First-principles data

formula & space group & case & functional & result \\
\hline
CoPdNi & I4mm, no. 107 & (100) surface plane, thickness t = 3.9 Å & PBE & mean distance to the closest neighbouring atom 2.412 Å; distance between the top and bottom atomic planes of the slab 2.789 Å; shortest nearest-neighbor distance 2.226 Å \\
bismuth tellurium iodide & P6$_3$mc, no. 186 & 2D slab, 4 ML & r2SCAN+D4 & orientationally averaged effective hole mass (harmonic average) 0.952 m₀ \\